r2SCAN meta-GGA predicts that ZrTiN2 in P4/mmm has a D(E) averaged from about 0.2 eV below to about 0.2 eV above EF of 0.411 states/eV per atom, a mean Fermi speed of 7.434 10⁵ m/s, a Voigt–Reuss–Hill shear modulus of 172.2 GPa, an isotropic Young's modulus in the Voigt–Reuss–Hill (VRH) scheme of 426.6 GPa, an elastic modulus C11 of 498.3 GPa and an elastic modulus C12 of 195.8 GPa.

DFT (PBE) gives rhombohedral ordered Sn0.125Si0.875 in R3 (constrained to the GeSi7 lattice) a D(E) averaged from about 0.2 eV below to about 0.2 eV above EF of 0.119 states/eV per atom.

rev-vdW-DF2 gives ZrSi3C2Ge2 in P3m1 a D(E) averaged from about 0.2 eV below to about 0.2 eV above EF of 0.378 states/eV per atom.

DFT (PBE) predicts that PtO2 in Fm-3m has a D(E) averaged from about 0.2 eV below to about 0.2 eV above EF of 0.548 states/eV per atom, a mean Fermi speed of 4.820 10⁵ m/s and an energy relative to the rutile phase of 397.0 meV atom⁻¹.

DFT (PBE) gives tetragonal SnCuPF in P4/mmm a D(E) averaged from about 0.2 eV below to about 0.2 eV above EF of 0.153 states/eV per atom, a mean Fermi speed of 11.66 10⁵ m/s, a Voigt–Reuss–Hill shear modulus of 35.22 GPa, an isotropic Young's modulus in the Voigt–Reuss–Hill (VRH) scheme of 89.80 GPa, an elastic modulus C11 of 90.75 GPa and an elastic modulus C12 of 30.49 GPa.

DFT (PBEsol) predicts that trigonal HfMoCN in P3m1 (biaxially strained by +1.5% in the (0001) plane) has a D(E) averaged from about 0.2 eV below to about 0.2 eV above EF of 0.414 states/eV per atom, a mean Fermi speed of 3.886 10⁵ m/s, a strain energy of 9.296 meV atom⁻¹ and an average in-plane stress (σxx + σyy)/2 (tensile > 0) of 9.059 GPa.

DFT (PBE) predicts that cubic OsNi2Si (osmium nickel silicide) in Fm-3m (constrained to the FeNi2Si lattice) has a D(E) averaged from about 0.2 eV below to about 0.2 eV above EF of 0.912 states/eV per atom, a mean Fermi speed of 2.244 10⁵ m/s and a largest atomic spin magnetic moment of 0.000 Bohr magnetons.

r2SCAN+rVV10 predicts that CdHgAsCl in P3m1 has a D(E) averaged from about 0.2 eV below to about 0.2 eV above EF of 0.144 states/eV per atom.

DFT (PBEsol) gives RuCoSi2 in P4/mmm (at 6 GPa) a D(E) averaged from about 0.2 eV below to about 0.2 eV above EF of 0.445 states/eV per atom.

DFT (PBEsol) predicts that orthorhombic Ti2NbCN2 in Imm2 has a D(E) averaged from about 0.2 eV below to about 0.2 eV above EF of 0.366 states/eV per atom.

DFT (PBE) predicts that FeB-type MnB in Pnma has a D(E) averaged from about 0.2 eV below to about 0.2 eV above EF of 0.505 states/eV per atom, a DOS spin polarization near EF of 28.19 % and a largest atomic spin magnetic moment of 1.810 Bohr magnetons.

r2SCAN+D3(BJ) gives tetragonal CuCdS2 (copper cadmium sulfide) in P-4m2 (at p = 6 GPa) a D(E) averaged from about 0.2 eV below to about 0.2 eV above EF of 0.691 states/eV per atom and a mean Fermi speed of 3.311 10⁵ m/s.

DFT (PBE) predicts that Ba2Hf2Se3Te3 in P-6m2 (at 2 GPa) has a D(E) averaged from about 0.2 eV below to about 0.2 eV above EF of 0.288 states/eV per atom.

MS2 predicts that orthorhombic Hf-Nb-W-Mo compound HfNbW2Mo2 in Imm2 (constrained to the HfZrW2Mo2 lattice) has a D(E) averaged from about 0.2 eV below to about 0.2 eV above EF of 0.542 states/eV per atom.

DFT-LDA predicts that Fe4Co5Pd in Cmmm has a D(E) averaged from about 0.2 eV below to about 0.2 eV above EF of 1.385 states/eV per atom, a DOS spin polarization near EF of -6.75 % and a largest atomic spin magnetic moment of 2.561 Bohr magnetons.

TPSS predicts that rhombohedral Zr-Ag compound ZrAg in R-3m has a D(E) averaged from about 0.2 eV below to about 0.2 eV above EF of 1.063 states/eV per atom and a mean Fermi speed of 3.960 10⁵ m/s.